Computed values

SevenNet-0 (machine-learned potential) run on Ca3SrO8 (P2, No. 3) finished: bulk modulus = 86 GPa
DFT-PBEsol run on Sn2Rh (I4/mcm, No. 140), +2% equibiaxial strain in (001), other strain components zero finished: computed band gap = 0.0 eV; vs expt.: unstrained Sn2Rh (C16, I4/mcm): band gap = 0 eV (a metal, no gap)
rVV10 run on PtSnZr2Se4Te4 (Cm, No. 8) finished: volume = 29 Å³ per atom
DFT-r2SCAN run on AgPd3ZrHf (Imm2, No. 44) finished: density of states within about 0.4 eV of the Fermi level = 0.389 states/eV per atom, highest zone-centre vibration of the computed cell = 192.7 cm⁻¹, energy of mixing from Hf2Pd3Ag and Zr2Pd3Ag in the P4mm structure = 0.619 meV/atom
r2SCAN+rVV10 run on Cu2TeBr6 (R-3, No. 148) finished: formation energy = -0.6 eV per atom
BLYP run on Mg2Na2PSb (P4mm, No. 99) finished: elastic constant C13 = 16.04 GPa, elastic constant C33 = 56.86 GPa, elastic constant C44 = 9.34 GPa, Poisson's ratio (Hill average) = 0.287, longitudinal speed of sound in a polycrystal = 4.280 km/s, transverse speed of sound in a polycrystal = 2.341 km/s
DFT-HSE06 run on MgCdS2 (R-3m) finished: computed band gap = 2.2 eV
DFT-HSE06 run on Pt7CoGe2 (Cm, No. 8) (remark: doubtful) finished: density of states within about 0.2 eV of the Fermi level = 0.317 states/eV per atom
DFT-r2SCAN run on Al2CuPt3 (P3m1, No. 156), under biaxial strain of +2.4% in the (0001) plane finished: volume = 15 Å³ per atom
rSCAN run on Al3PdSc3Si2 (P-62m, No. 189) finished: density of states within about 0.2 eV of the Fermi level = 0.385 states/eV per atom
DFT-r2SCAN run on chalcopyrite-type zinc silicon diphosphide, +1.5% equibiaxial strain in (001), other strain components zero finished: mean distance to the nearest neighbour = 2.301 Å, shortest distance from Zn to its first shell of neighbours = 2.391 Å, longest distance from Zn to its first shell of neighbours = 2.391 Å
DFT-r2SCAN run on ZrLiNO (Pmmn, No. 59) finished: volume = 11 Å³ per atom
DFT-PBEsol run on Cd5S4Se (Cm, No. 8) finished: electron effective mass = 0.10 electron masses
DFT-PBEsol run on Pb8SSe3Te4 (R-3m, No. 166) finished: elastic constant C13 = 38.83 GPa, elastic constant C33 = 70.20 GPa, elastic constant C44 = 46.48 GPa, Poisson's ratio (Hill average) = 0.260, longitudinal speed of sound in a polycrystal = 3.250 km/s, transverse speed of sound in a polycrystal = 1.852 km/s
SevenNet-0 (machine-learned potential) run on AuCa2 (I4/mmm, No. 139) finished: bulk modulus = 28 GPa
PBEsol+D3 run on LaLiSe2 (R-3m, No. 166) (remark: without LO-TO splitting) finished: highest zone-center phonon = 295 cm⁻¹
DFT-r2SCAN run on CuAgO2 (Pmmm, No. 47) finished: density of states within about 0.2 eV of the Fermi level = 0.494 states/eV per atom, mean Fermi velocity = 3.077 10⁵ m/s, shear modulus (Hill average) = 12.30 GPa, Young's modulus (Hill average) = 35.70 GPa, Poisson's ratio (Hill average) = 0.452, longitudinal speed of sound in a polycrystal = 4.585 km/s
SevenNet-l3i5 (machine-learned potential) run on Ca2N2S (C2/c, No. 15), uniaxial strain ∥ [010]: +0.8% finished: energy relative to the unstrained cell = 0.123 meV/atom, uniaxial stress, positive in tension = 0.286 GPa
DFT-r2SCAN run on AlZn2PdPt2Ti3 (Amm2, No. 38) finished: lattice constant a = 2.823 Å, lattice constant b = 12.89 Å, lattice constant c = 7.419 Å, density = 9.813 g/cm³, mean distance to the nearest neighbour = 2.639 Å
HISS+SOC run on Cu4RhCa (F-43m, No. 216), at the lattice parameters of CaAgCu4 finished: computed band gap = 0.0 eV
DFT-HSE06 run on V2HfN (P4/nmm, No. 129) finished: volume = 13 Å³ per atom
DFT-HSE06 run on VSr3PO8 (R3m, No. 160) (remark: without LO-TO splitting) finished: highest zone-center phonon = 1055 cm⁻¹
DFT (LDA) run on NiHfY (P4/nmm, No. 129) (remark: doubtful: it includes the strain energy of another functional's geometry) finished: formation energy = -0.3 eV per atom
HSE06+D3 run on LiYCl4 (C2/m), +1% uniaxial strain along [010] finished: longest distance from Li to its first shell of neighbours = 2.665 Å, mean transverse strain = -0.236 %